{"formula": "BaNiSn2", "sg": "R-3m", "case": "in the unit cell of BaPdSn2", "xc": "r²SCAN", "density of states within about 0.2 eV of the Fermi level [states/eV per atom]": 0.401, "mean Fermi velocity [10⁵ m/s]": 5.409, "Drude plasma energy (mean over directions) [eV]": 3.533, "Drude plasma energy (in the basal plane) [eV]": 3.954, "Drude plasma energy (along c) [eV]": 2.484, "resistivity times mean free path, ρλ (mean over directions) [10⁻¹⁶ Ω m²]": 24.09}
{"formula": "NbPt2", "sg": "Immm", "case": "strained +3% in shear between [100] and [001]", "xc": "r2SCAN+D3(BJ)+SOC", "density of states within about 0.2 eV of the Fermi level [states/eV per atom]": 0.519, "mean Fermi velocity [10⁵ m/s]": 6.219, "energy relative to the unstrained cell [meV/atom]": 3.757, "shear stress [GPa]": 2.526}
{"formula": "Ca3La2", "sg": "R-3m", "case": "at 2 GPa", "xc": "HSE", "density of states within about 0.2 eV of the Fermi level [states/eV per atom]": 0.896}
{"formula": "VPd2Zn", "sg": "P4/mmm", "xc": "r²SCAN", "density of states within about 0.2 eV of the Fermi level [states/eV per atom]": 0.579, "mean Fermi velocity [10⁵ m/s]": 4.282}
{"formula": "VPd3", "sg": "Pm-3m", "case": "ε_[111] = +0.75%, uniaxial", "xc": "GGA-PBEsol", "remark": "not the ground state", "density of states within about 0.2 eV of the Fermi level [states/eV per atom]": 1.148, "mean Fermi velocity [10⁵ m/s]": 2.215, "spin polarisation near the Fermi level [%]": 89.81, "largest spin moment on one atom [μB]": 1.319, "energy relative to the unstrained cell [meV/atom]": 0.791, "uniaxial stress, positive in tension [GPa]": 2.337}
{"formula": "L12 NbIr3", "case": "ε_biax = +2.25% in the (001) plane", "xc": "SCAN", "density of states within about 0.2 eV of the Fermi level [states/eV per atom]": 0.355, "mean Fermi velocity [10⁵ m/s]": 6.377, "energy relative to the unstrained cell [meV/atom]": 28.66, "mean in-plane stress, positive in tension [GPa]": 13.76}
{"formula": "HfLiNi", "sg": "I4mm", "xc": "optPBE-vdW", "density of states within about 0.2 eV of the Fermi level [states/eV per atom]": 0.498, "mean Fermi velocity [10⁵ m/s]": 3.611}
{"formula": "Hf2Ti2P", "sg": "P-3m1", "xc": "r²SCAN", "remark": "doubtful: the average over energy may be far from the value at the Fermi level itself, and can even change the other way", "density of states within about 0.2 eV of the Fermi level [states/eV per atom]": 0.879}
{"formula": "ZrAuCd2", "sg": "P4/mmm", "case": "in the unit cell of ZrAuIn2", "xc": "GGA-PBEsol", "density of states within about 0.2 eV of the Fermi level [states/eV per atom]": 0.957, "mean Fermi velocity [10⁵ m/s]": 4.015}
{"formula": "Sr2AgAl", "sg": "Fm-3m", "xc": "PBEsol+SOC", "density of states within about 0.2 eV of the Fermi level [states/eV per atom]": 0.818, "mean Fermi velocity [10⁵ m/s]": 4.231}
{"formula": "Sc3S2", "sg": "R-3m", "xc": "GGA-PBEsol", "density of states within about 0.2 eV of the Fermi level [states/eV per atom]": 0.951, "shear modulus (Hill average) [GPa]": 47.99, "Young's modulus (Hill average) [GPa]": 122.1, "elastic constant C11 [GPa]": 160.5, "elastic constant C12 [GPa]": 35.22, "elastic constant C13 [GPa]": 64.39}
{"formula": "ordered SrMgSi0.5Ge0.5", "sg": "P4mm", "case": "-2.25% strain along [110], no Poisson relaxation", "xc": "WC", "density of states within about 0.2 eV of the Fermi level [states/eV per atom]": 0.105}
{"formula": "PdNiGe", "sg": "P4/nmm", "case": "ε_[110] = +1.5%, uniaxial", "xc": "GGA-PBEsol", "density of states within about 0.2 eV of the Fermi level [states/eV per atom]": 0.170, "energy relative to the unstrained cell [meV/atom]": 1.931, "uniaxial stress, positive in tension [GPa]": 3.040}
{"formula": "VNbWC3", "sg": "I4mm", "case": "+0.5% uniaxial strain along [100]", "xc": "HSE", "density of states within about 0.2 eV of the Fermi level [states/eV per atom]": 0.352, "energy relative to the unstrained cell [meV/atom]": 0.456, "uniaxial stress, positive in tension [GPa]": 2.743}
{"formula": "AlRuGa", "sg": "Pmmm", "xc": "r²SCAN", "density of states within about 0.2 eV of the Fermi level [states/eV per atom]": 0.338, "mean Fermi velocity [10⁵ m/s]": 8.600, "Drude plasma energy (mean over directions) [eV]": 6.661, "resistivity times mean free path, ρλ (mean over directions) [10⁻¹⁶ Ω m²]": 10.21}
{"formula": "TaCoGe", "sg": "P4/nmm", "xc": "HSE", "density of states within about 0.2 eV of the Fermi level [states/eV per atom]": 0.247}